unsaturated bond on a Ge atom bonded to three other Ge atoms, close to the interface of GeO2 on Ge(111), 0.9 Å into the Ge from interface 2, total charge 0, reaction: Ge• + H2 → Ge-H + H by r²SCAN (remark: one path at one site in one model; the released atom ends up bonded, not free; not checked against measurements) → forward activation energy 1.39 eV, backward barrier 0.77 eV, ΔE_rxn 0.61 eV
NiSi (Pnma), As on one Si site paired with F displaced from the center of a second, vacant Si site, MnP-type, 96 sites, relaxed pair distance 3.22 Å, unrelaxed site spacing 3.80 Å, sharing 2 host nearest neighbours, 3 Ni neighbours around F by r²SCAN → excess relaxation volume of the pair over the two separated defects combined 0.1 Å³, greatest distance moved by a host atom 0.20 Å, q_Bader(As) -0.15 e, d_min(As-Ni) 2.33 Å, displacement of As from the ideal lattice site 0.05 Å, q_Bader(F) -0.74 e
α-cristobalite SiO2(101) surface with 4.9 single silanol groups per nm², band of the Si-Cl stretch of Cl bonded to Si (one mode per cell) at the reacting site after the step O-H* + SiMe3Cl → O-SiMe2Cl* + CH4, computational cell 1.6 nm² in area by r2SCAN+rVV10 (remark: the product may have lower forms) → ⟨d⟩ of the stretching bonds 2.107 Å, Cartesian force constant of the bonded pair projected onto the bond axis 10.1 eV/Å²
amorphous HfO2 with 6.7 OH per nm², Zn atom (in C2H5Zn; bonded to C, and to 2 O of the surface) of the adsorbed product of the step O-H* + ZnEt2 → O-ZnEt* + C2H6, coverage 0.84 per nm² by r2SCAN ΔSCF on r2SCAN+rVV10 geometries (remark: its lab check passed, but had no case like this; one small patch, and a learned potential made the glass; its calibration, in a metal, may not carry over; the product may have lower forms) → Zn 2p3/2 core ionization energy (relative to the vacuum level of the surface with no adsorbate, calibrated using one experimental peak) 1026.46 eV
interstitial H near the interface of nitrided SiO2 on Si(110), site in a-SiO2 at 5.1 Å from interface no. 2, bound to 1 O in the +1 state and to 1 Si in the -1 state by r²SCAN (remark: one site in one model; its depth differs with its charge; the same calculation in HSE06 missed its lab check) → E(+1/-1) − E_V, with E_V of Si 0.43 eV
amorphous multicomponent oxide with In, Ga and Zn cations in a mole ratio of 2:1:1, O atom (bonded to 2 In, 1 Ga and 1 Zn; to 3 In and 1 Ga without the defect; 1.87 Å from the defect) at an O vacancy (charge 0; the missing O was bonded to 2 In, 1 Ga and 1 Zn; nearest metals Ga at 2.2 Å, Zn at 2.2 Å, In at 2.3 Å, In at 2.6 Å and In at 3.0 Å) by r²SCAN (remark: not checked against measurements; a learned potential made the glass; includes a lasting rearrangement of the glass; with the core hole its sign may differ) → initial-state O 1s core-level binding energy shift relative to the O average in the defect-free film 0.89 eV, initial-state O 1s core-level binding energy shift relative to the same atom in the defect-free structure 0.51 eV
pre-reaction complex of the gas-phase protolysis ScCl3 + CH3CH2OH → Sc(CH3CH2O)Cl2 + HCl, singlet state by PBE0-D3(BJ)//ωB97X-D3(BJ) (remark: not checked against measurements) → ΔH(298 K) relative to separated reactants -141.8 kJ/mol
solid Mg(C8H20N2)(hfac)2 (C8H20N2 has SMILES CCN(CC)CCN(C)C), disordered molecular crystal modeled as ordered, space group P21/c, 4 formula units in the primitive cell by r2SCAN-D4//rev-vdW-DF2 (remark: the same calculation in rev-vdW-DF2 missed its lab check on differences between like compounds) → enthalpy of sublimation at 298 K 108.4 kJ/mol